formula, space group, case, expt., theory, remark, result
GaInAsSb, P3m1, "titanium-for-gallium substitution, 1 in 9", -, DFT (PBEsol), "doubtful: the moment doesn't fit the electron count, so bands are partly filled on this k-mesh", computed HOMO-LUMO gap 0.000 eV
Ti3InAl2, P4/mmm, "(110) surface, 8.1 Å film", -, DFT (PBEsol), -, average DOS within approximately ±0.2 eV of the Fermi level 1.144 states/eV per atom
Ga2NiV(110) slab, P4/mmm, 7.7 Å film, -, r2SCAN meta-GGA, -, work function φ 4.54 eV
RhV7, Im-3m, "copper-for-rhodium substitution, 1 in 4", -, HSE06 hybrid DFT, doubtful: it includes the strain energy of another functional's geometry, substitution energy 2.62 eV
RbCaVI5Cl, P1, -, -, r2SCAN meta-GGA, -, theoretical density 3.728 g/cm3; average nearest-neighbor distance ⟨dNN⟩ 2.752 Å; unit-cell parameter a 7.398 Å; unit-cell edge length b 7.405 Å; c 7.726 Å; average distance between each Cl atom and its closest neighbour 2.392 Å
Ni3AuInBi, P3m1, "(11-20) surface, 6.6 Å film", -, DFT (PBEsol), -, work function φ 4.52 eV
ordered PdIn0.75Al0.25, P4/mmm, -, -, SOGGA, -, average DOS within approximately ±0.2 eV of the Fermi level 0.342 states/eV per atom
Ni4PtFeMn4, -, "thin (110)-oriented layer, about 9 Å thick (on the ordered crystal's own axes), with Pd for the outermost Mn", -, r2SCAN meta-GGA, -, average DOS within approximately ±0.2 eV of the Fermi level 0.436 states/eV per atom; maximum site-projected spin moment 4.002 μ_B
Cu6PdRh, P4/mmm, "neutral copper-site vacancy (next to 8 Cu and 4 Rh), 32-atom cell, from the pure elements", -, HSE06 hybrid DFT, doubtful: it includes the strain energy of another functional's geometry, defect formation energy 1.46 eV
Ag3RbCs2As2, R-3m, -, -, DFT (PBEsol), -, hole eff. mass (directional harmonic avg.) 0.950 m0; G_VRH 6.40 GPa; VRH Young's modulus 17.50 GPa; C11 33.57 GPa; C12 12.05 GPa; C13 16.51 GPa
Pd4Gd2SiGe3, Amm2, -, -, DFT (PBEsol), -, B0 127 GPa
AlCu2Hf, P63/mmc, -, -, PET-OMat-S (machine-learned potential), without LO-TO splitting, maximum zone-center phonon frequency (no LO-TO splitting) 320 1/cm
GaMn4Ta, F-43m, -, -, HSE06 hybrid DFT, -, average DOS within approximately ±0.4 eV of the Fermi level 0.673 states/eV per atom; spin polarization near the Fermi level -24.13 %; maximum site-projected spin moment 2.824 μ_B
CrIrSc2O8, Cmmm, -, -, DFT (PBEsol), -, heat of formation -2.17 eV per atom
IrV2Ti, F-43m, "neutral titanium on the vanadium site (next to 4 Ir and 4 V), 32-atom cell, from the pure elements", -, r²SCAN+D3(BJ), -, defect formation energy -0.15 eV
Hg2BeTe3(100) slab, Cmc21, 6.5 Å film, -, GAM, -, EA 3.74 eV
SnPb3S3Se, R3m, -, -, r2SCAN meta-GGA, -, unit-cell parameter a 4.232 Å; c 41.49 Å
AlZr4, I4/m, -, -, PET-OMAD-S (machine-learned potential), -, V/N 20.9 A^3/atom
PdFe4Hf5(101) slab, P4/mmm, 6.0 Å film, -, r2SCAN meta-GGA, -, average DOS within approximately ±0.2 eV of the Fermi level 0.683 states/eV per atom
Bi2Rh2Sr(100) slab, P21/m, 9.6 Å film, -, DFT (PBEsol), -, average DOS within approximately ±0.2 eV of the Fermi level 0.735 states/eV per atom
Cu2Ti, Cmcm, -, -, HSE06 hybrid DFT, -, average DOS within approximately ±0.4 eV of the Fermi level 0.301 states/eV per atom
Zn2Cd2MgS5, Cm, -, -, PET-MAD-S 1.6 (machine-learned potential), -, V/N 22.3 A^3/atom
TiSrSi2O7, Cmcm, "indium-for-titanium substitution, 1 in 4", -, DFT (PBEsol), -, net spin magnetization integrated over the cell 1 μ_B; maximum site-projected spin moment 0.820 μ_B
Mo2WTaC4, P3m1, -, -, vdW-DF3-opt2, -, average DOS within approximately ±0.2 eV of the Fermi level 0.345 states/eV per atom
WVO4, P-421m, "(001) surface, 11.1 Å film", -, HSE06 hybrid DFT, -, net magnetization 0.33 μ_B/atom
In3CdIr2Sr4, Cm, -, -, HSE06 hybrid DFT, -, heat of formation -0.36 eV per atom
Co4Rh, R-3m, -, -, DFT-LDA, -, average DOS within approximately ±0.2 eV of the Fermi level 1.438 states/eV per atom; spin polarization near the Fermi level -26.13 %; maximum site-projected spin moment 1.599 μ_B
Ti4VGe3, I4/mcm, "(100) surface, 9.9 Å film", -, SevenNet-0 (machine-learned potential), -, E_surf 1.86 J/m2
CuIrB(010) slab, Fdd2, 9.9 Å film, -, r2SCAN meta-GGA, -, average nearest-neighbor distance ⟨dNN⟩ 2.059 Å; slab thickness between the outermost nuclei 8.678 Å; separation of the closest pair of atoms 1.983 Å
Sn2GeS2Se4, -, atomically thin sheet, -, r2SCAN meta-GGA, -, EA 5.48 eV
CoRb2F4(001) slab, I4/mmm, 6.8 Å film, -, DFT (PBEsol), -, net magnetization 0.43 μ_B/atom
rock salt gallium nitride, -, -, "GaN (hexagonal, P63mc): band gap = 3.5 eV (0 K)", SCAN+rVV10, -, computed maximum gap around the Fermi energy 1.045 eV; computed HOMO-LUMO gap 1.045 eV